First-principles data

amorphous In-Ga-Zn oxide (In:Ga:Zn = 1:1:2), Zn atom (bonded to 4 O at 1.89 to 2.02 Å), defect-free, quenched sample 1 / r2SCAN (remark: such values missed their lab check; a learned potential made the glass) / ⁶⁷Zn quadrupolar coupling constant C_Q -15.3 MHz / EFG asymmetry parameter η 0.78
amorphous In-Ga-Zn oxide (In:Ga:Zn = 3:1:2), Zn atom (bonded to 4 O at 1.93 to 1.98 Å), defect-free, quenched sample 6 / HSE06 on r2SCAN geometries (remark: such values missed their lab check; a learned potential made the glass; the sign means little, as η is near 1) / ⁶⁷Zn quadrupolar coupling constant C_Q -21.2 MHz
amorphous In-Ga-Zn oxide (In:Ga:Zn = 1:3:6), Zn atom (bonded to 4 O; to 5 O without the defect; 3.29 Å from the defect) at an O vacancy (charge +2; the missing O was bonded to 1 Ga and 3 Zn; nearest metals Ga at 2.1 Å, Zn at 2.4 Å, Zn at 2.4 Å, Zn at 2.6 Å and Zn at 2.9 Å) / r2SCAN (remark: such values missed their lab check; a learned potential made the glass; includes a lasting rearrangement of the glass) / ⁶⁷Zn quadrupolar coupling constant C_Q 5.5 MHz / EFG asymmetry parameter η 0.68
amorphous phase of In-Ga-Zn-O with 5:1:6 cation stoichiometry, Zn atom (bonded to 4 O at 1.93 to 2.01 Å) (the lower in coupling of 2 such), melt-quench model no. 1, without defects / HSE06 on r2SCAN geometries (remark: such values missed their lab check; a learned potential made the glass) / ⁶⁷Zn quadrupolar coupling constant C_Q -11.4 MHz